DFT results

La₄YON₄ [Cm, no. 8] | r2SCAN+rVV10 | shear modulus 77 GPa | Young's modulus 194 GPa
TiRu₃Ga₃ [Cmcm, no. 63] | DFT-r2SCAN | net moment 0.0 μB/atom